Computed values

Task: estimate the ωB97M-V//ωB97X-D3(BJ) result for the gas-phase dissociation GaMe3(OH2)⁺ → GaMe3⁺ + H2O (remark: not checked against measurements).
Answer: energy of dissociation at 0 K 1.04 eV

Task: estimate the ωB97M-V//ωB97X-D3(BJ) result for the gas-phase dissociation InHEt2⁻ → InHEt + C2H5⁻ (remark: not checked against measurements).
Answer: energy of dissociation at 0 K 3.07 eV

Task: estimate the ωB97M-V//ωB97X-D3(BJ) result for the gas-phase dissociation MnOBr2⁻ → MnBr2 + O⁻ (remark: not checked against measurements; unsure, as CCSD(T) disagrees; spin-contaminated).
Answer: energy of dissociation at 0 K 4.41 eV

Q: What does ωB97M-V//ωB97X-D3(BJ) give for the gas-phase dissociation MoCl2(OMe)⁺ → MoCl(OMe) + Cl⁺ (remark: not checked against measurements)?
A: The energy of dissociation at 0 K is 9.14 eV.